Simulation summary

We ran r2SCAN on the S-H pair (S(N)–H(i)) in c-BN (in the q = 0 charge state) and found that its Bader charge of B (one atom 0.4 Å from the defect's centre) is 2.08 e, its Bader charge of N (mean over 3 atoms 1.6 Å from the defect's centre) is -2.19 e, its Bader charge of B (mean over 3 atoms 2.5 Å from the defect's centre) is 2.19 e, its Bader charge of B (mean over 3 atoms 2.8 Å from the defect's centre) is 2.12 e, its Bader charge of N (mean over 3 atoms 3.0 Å from the defect's centre) is -2.19 e and its Bader charge of N (one atom 3.1 Å from the defect's centre) is -2.19 e.